Computed values

r2SCAN+rVV10 predicts that the reaction HfCp(NMe2)3 → C11H22HfN3* + H* (by C-H scission; HfCp(NMe2)3 = (cyclopentadienyl)tris(dimethylamido)hafnium) at a full inhibitor layer of butanal (bound by butanal → C4H7O* + ½ H2; 4.0 per nm²) on bare (110) face of tungsten (1.48 nm² supercell) (remark: not checked against measurements) has a saddle-point energy relative to the isolated reactants of 1.30 eV, a surface reaction barrier starting from the adsorbed state of 2.00 eV and a change in transition-state energy on inhibition, inhibited minus uninhibited, most favourable site on each surface of 4.51 eV. HSE06 on r2SCAN geometries predicts that the three-layer (111) twin lamella in GaN (gallium nitride) [F-43m] (both boundaries taken together) (remark: not checked against measurements) has a fault energy per unit area of -71.9 mJ/m². PBEsol + Landauer transport predicts that Si solute at the Σ9 (221)[1-10] STGB in fcc Rh (dopant on Rh site, 4.62 dopant atoms/nm²) (remark: the same calculation in r2SCAN missed its lab check on pure metals' clean boundaries; may not be converged) has a solute-induced increase in specific grain boundary resistance of 0.158 fΩ m², an areal resistance of 0.565 fΩ m², a mean electron reflectivity of 55.9 % and a Landauer–Büttiker conductance per unit area of 0.9892 ×10¹⁵ S/m². B2GP-PLYP-D3(BJ)//ωB97X-D3(BJ) gives the gas-phase dissociative electron attachment e⁻ + AsPhCl2 → AsCl2⁻ + Ph (remark: not checked against measurements; a ground state's spin is unsure) a thermochemical threshold Eth(0 K) of 1.47 eV. PBEsol ΔSCF on HSE06 geometries predicts that a Si atom (bonded to 4 O at 1.61 to 1.64 Å; 3.0 Å into the amorphous SiO2 from the Si/SiO2 interface at the channel's upper face) in a stack of ZrO2/SiO2 on Si(001) (remark: atoms' shifts narrowly missed their lab check; one small model of the interface; the frozen core made Si's shifts 12% too large in test molecules; includes this model's interface dipole) has a ΔBE(Si 2p) vs. the mean in the Si interior of 3.65 eV, a Si 2p binding-energy shift in the initial-state approximation, referenced to the mean line inside the silicon of 1.68 eV and a final-state contribution to the Si 2p core-level shift relative to the mean line inside the silicon of 1.97 eV. r2SCAN-D4//ωB97X-D3(BJ) gives the electron-attachment-induced fragmentation of vapor-phase IrO2(OH)2 into IrO(OH)2⁻ and neutral O (remark: not checked against measurements; a ground state's spin is unsure) a thermochemical threshold Eth(0 K) of 2.17 eV. DD-PBE0 + transition-state theory with r2SCAN prefactors predicts that missing oxygen atom in amorphous In-Ga-Zn oxide with In, Ga and Zn in the atomic ratio 1:1:4 (average of all samples) (remark: a learned potential made the glass; not checked against measurements) has a log10 D_eff [cm²/s] (T = 100 °C, EF = CBM, trapping at q = 0) of -28.1, a log10 D_eff [cm²/s] (T = 200 °C, EF = CBM, trapping at q = 0) of -22.2, a log10 D_eff [cm²/s] (T = 300 °C, EF = CBM, trapping at q = 0) of -18.4 and a log10 D_eff [cm²/s] (T = 400 °C, EF = CBM, trapping at q = 0) of -15.7. DFT-LDA gives perovskite SrTiO3 with 1 Y for Sr and 1 Al for Ti in 8 formula units (one quasi-random cell, stress-free, space group P1, pseudocubic axes a ≤ b ≤ c, single domain at 0 K and fixed strain) (remark: the same calculation in r2SCAN+rVV10 missed its lab check; the cell is polar, so this may be a frozen ferroelectric's response; omits the quantum motion that keeps real SrTiO3 non-polar) a dielectric constant along a between fields of ±1 MV/cm of 113, a polarization change ΔP along a under 1 MV/cm applied in the dielectrically stiffer sense of 8.92 μC/cm², an energy stored per unit volume at 1 MV/cm along a, in the less easily polarised sense of 3.95 J/cm³, a change in a-axis polarization from 0 to 1 MV/cm for the field polarity with the larger response of 10.95 μC/cm² and a dielectric energy density under 1 MV/cm applied in the more polarizable sense along a of 4.88 J/cm³. r2SCAN+rVV10 gives V adatom on a free-standing 1H-MoS2 monolayer containing a single top-layer S vacancy (adsorbed state for incidence from below) (remark: this method missed its lab check) a signed height from the midplane of the layer, positive above of -2.92 Å. r2SCAN with spin–orbit coupling + a Boltzmann size-effect model predicts that Cu2Sb (dicopper antimonide) [P4/nmm] (grain-boundary-free, perfectly rough surfaces (p = 0), orientationally averaged) (remark: not checked against measurements; its bulk resistivity comes from a calculation that missed its lab check) has a 295 K resistivity of a 5 nm-thick film of 21.5 uOhm cm, a 295 K resistivity of a 10 nm-thick film of 15.9 uOhm cm, a 295 K resistivity of a 20 nm-thick film of 12.9 uOhm cm and a 295 K resistivity of a 50 nm-thick film of 11.1 uOhm cm. PBEsol ΔSCF on r2SCAN+rVV10 geometries gives a C atom (bonded to 3 H and N; one of 6 alike) of intact adsorbed SiH(NMe2)3 on bare (010) surface of NiSi (space group Pnma, b < a and b < c) (at a coverage of 0.89/nm²) (remark: not checked against measurements; the thin slab distorts; the surface is metastable, as it has a lower form; at best metastable, as a reacted form is lower; the hole is probably overscreened in this small cell; a charge-transfer final state, so the main line may lie higher) a C 1s core-level shift relative to C bonded to 3 H and N in gas-phase SiH(NMe2)3, with the work function of the adsorbate-free surface added of 0.20 eV. optB88-vdW//rev-vdW-DF2 gives the decomposition of Al(CH3)2Cl* to Al(CH3)Cl* + CH3* on the (110) face of NiAl terminated by both aluminum and nickel and carrying 12.8 Al adatoms per square nanometer (surface cell area 0.94 nm²) (remark: the same calculation in rev-vdW-DF2 missed its lab check on clean surfaces' barriers) a barrier height from the adsorbed reactant to the transition state of 0.16 eV, an apparent activation energy relative to the gas-phase reactant of -1.12 eV and a transition-state energy relative to that on the clean surface, both referenced to the gas phase of -0.20 eV. RPBE-D3//r2SCAN+rVV10 gives acetic acid adsorbed on hydroxylated wurtzite ZnO(0001), with 5.6 bridging OH per nm² (coverage 0.92 per nm², intact) (remark: not checked against measurements; the slab has an unscreened polarization field; at best metastable, as a reacted form is lower in r2SCAN+rVV10; a bond of the surface opens) an electronic adsorption energy ΔE_ads, exothermic negative of -1.02 eV. r2SCAN with half a core hole gives an O atom (of a hydroxyl; neighbours Ga at 1.87 Å (which has 4 O), In at 2.22 Å (6 O); H at 0.980 Å; 0.98 Å from the defect) at interstitial H (charge +1; as a hydroxyl; nearest metals Ga at 2.4 Å, In at 2.7 Å, Ga at 2.8 Å, Zn at 2.9 Å and Ga at 2.9 Å) in low-density a-InGaZnO4 model with ρ = 5.53 g·cm⁻³ (broadened by 1 eV, energy scale aligned to the experimental peak of ZnO) (remark: not checked against measurements; a learned potential made the glass) a peak photoabsorption cross section in the single-peaked O K-edge spectrum of 1.65 Mb. r2SCAN+rVV10 gives an isolated slab with 5 metal-atom layers built from bulk ferroelectric Pca21 ZrO2 in the (111) orientation (polar axis: c, biaxial strain: +3%, adsorbates: none) (remark: not checked against measurements) an energy of the bulk counterpart under the same strain above the strain-free bulk P21/c phase of 94.4 meV per cation and a vacuum level (VL) offset of the +P face with respect to the −P face of -0.38 eV. optB88-vdW//rev-vdW-DF2 predicts that the reaction SiF* + H* → HF* + Si* on Si/Ti-terminated C54-TiSi2(131) (axes a < b < c) (remark: the same calculation in rev-vdW-DF2 missed its lab check; only an estimate, as no saddle converged) has a ΔE‡ from the separately adsorbed reactants of 0.64 eV.